Q: What does r2SCAN+rVV10 give for one Cs atom on free-standing monolayer h-BN with a 21.8° tilt boundary of pentagons and heptagons, with N-N bonds (where it lands from below)?
A: The Bader charge of Cs is 0.22 e, the Hirshfeld moment of Cs is 0.71 μB, the net spin moment is 1 μB and the shortest Cs-N distance is 3.33 Å.